hexagonal vanadium aluminum carbide (space group P6_3/mmc), interstitial Mg diffusion
functional: PBEsol on r2SCAN geometries
remark: not checked against measurements; a structure wasn't relaxed in its final electronic state
migration barrier (within the (001) plane): 0.38 eV
upper bound on the migration barrier (in all three dimensions): 7.16 eV
solution energy at the highest saddle (against bulk Mg): 5.02 eV
energy of the true interstitial above the lowest form, where it takes a host atom's site: 0.18 eV
migration barrier as a true interstitial, never resting on a host atom's site: 0.20 eV

trigonal tantalum hemicarbide (space group P-3m1), Pd diffusion by exchange with a vacancy, substituting for Ta, as a complex with a vacant Ta site
functional: PBEsol on r2SCAN geometries
remark: not checked against measurements; activation energies built on it missed their lab check
migration barrier (within the (001) plane): 2.94 eV
upper bound on the migration barrier (in all three dimensions): 4.84 eV
top of the highest hop in which the guest moves (above the lowest guest-vacancy pair): 2.58 eV

diffusion of the interstitial H along the Σ19 (331)[1-10] symmetric tilt grain boundary in diamond-cubic Si, charge state q = -1
functional: PBEsol
remark: not checked against measurements; no finite-size charge correction
migration barrier (along [1-10]): 0.14 eV

cubic titanium nitride (space group Fm-3m), Cd diffusion by exchange with a vacancy, substituting for Ti, as a complex with a vacant Ti site
functional: RPBE on r2SCAN geometries
remark: not checked against measurements; activation energies built on it missed their lab check
migration barrier (in all three dimensions): 3.20 eV
top of the highest hop in which the guest moves (above the lowest guest-vacancy pair): 1.06 eV

diffusion of the interstitial H in bulk tetragonal MoSi2
functional: PBEsol
remark: the same calculation in r2SCAN missed its lab check
migration barrier: 0.42 eV

diffusion of the pair of substitutional Mn and a vacancy on Al sites in bulk CsCl-type IrAl
functional: RPBE
remark: not checked against measurements
migration barrier: 2.79 eV

diffusion of the interstitial O along the Σ5 (310)[001] symmetric tilt grain boundary in fluorite CoSi2
functional: PBEsol
remark: not checked against measurements
migration barrier (along [001]): 1.58 eV
migration barrier (along [1-30]): 1.36 eV
migration barrier in the easiest direction minus the bulk's: 0.47 eV
migration barrier in the easiest direction minus the bulk's, plus the segregation energy: -1.07 eV

C_i migration along the (011) twin boundary of MnP-structure NiSi
functional: PBEsol
remark: not checked against measurements
migration barrier (along [100]): 1.37 eV
migration barrier (along [01-1]): 1.45 eV
migration barrier in the easiest direction minus the bulk's: 0.43 eV
migration barrier in the easiest direction minus the bulk's, plus the segregation energy: -0.22 eV

MoP (space group P-6m2), In migration by the vacancy mechanism, on P's site, paired with a vacancy of P
functional: r2SCAN
remark: not checked against measurements; activation energies built on it missed their lab check
migration barrier (within the (001) plane): 1.93 eV
upper bound on the migration barrier (in all three dimensions): 4.38 eV
top of the highest hop in which the guest moves (above the lowest guest-vacancy pair): 1.93 eV

cubic trimolybdenum silicide (space group Pm-3n), Al diffusion by exchange with a vacancy, substituting for Mo, as a complex with a vacant Mo site
functional: PBEsol on r2SCAN geometries
remark: not checked against measurements; an upper bound; activation energies built on it missed their lab check
migration barrier (in all three dimensions): 2.51 eV
top of the highest hop in which the guest moves (above the lowest guest-vacancy pair): 1.53 eV

trigonal ditungsten carbide (space group P-31m), Sb diffusion by exchange with a vacancy, substituting for W, as a complex with a vacant W site
functional: PBEsol on r2SCAN geometries
remark: not checked against measurements; activation energies built on it missed their lab check
migration barrier (within the (001) plane): 3.86 eV
upper bound on the migration barrier (in all three dimensions): 4.00 eV
top of the highest hop in which the guest moves (above the lowest guest-vacancy pair): 3.86 eV

cubic Al2Ca (space group Fd-3m), Al_i
functional: r2SCAN
remark: this method missed its lab check on diffusion in compounds
migration barrier: 0.11 eV